compound, symmetry, functional, formation enthalpy [eV/atom]
SrTe3O8, C2/c, DFT-r2SCAN, -1.53
Zr2Fe2RhIrAl2, P-4m2, DFT-r2SCAN, -0.63
Na6MgBr8, Fm-3m, r2SCAN+rVV10, -1.78
Sr2Ag17, R-3m, DFT-r2SCAN, -0.11
In2SnS4, Cmcm, DFT-r2SCAN, -0.64
SrHfWO6, P-31c, DFT-r2SCAN, -3.09
YPt3Al9, R32, DFT-r2SCAN, -0.89
cubic Zn3B7O13Cl boracite, -, DFT-r2SCAN, -2.34
BaSrIn6, Pmm2, DFT-r2SCAN, -0.46
Ba2Zn2Ga, C2/m, DFT-r2SCAN, -0.28
KCuRhBr6, C2, r2SCAN+U+rVV10, -0.78
Ce8MnS17, C2/m, DFT-r2SCAN, -1.97
La2CuAgAs2O2, P-4m2, DFT-r2SCAN, -1.86
Ba4Mn3ScO12, R-3m, r2SCAN+U, -2.72
BaV2Cl6, P-31m, r2SCAN+U+rVV10, -2.01
GdCu2ScO4, P-3m1, DFT-r2SCAN, -2.48
BaIn2ZrF8, P2/m, DFT-r2SCAN, -3.27
Fe8Ni, I4/mmm, DFT-r2SCAN, -0.04
C7H11N3O, P21/m, r2SCAN+rVV10, -0.17
BaRuZn2In, P4/mmm, DFT-r2SCAN, -0.24
Rh2PtSb, Immm, DFT-r2SCAN, -0.20
CaRhIrGe2, I-4m2, DFT-r2SCAN, -0.81
BaLaO2Cl, P4mm, r2SCAN+rVV10, -3.29
Cu2Se3, Fdd2, DFT-r2SCAN, -0.06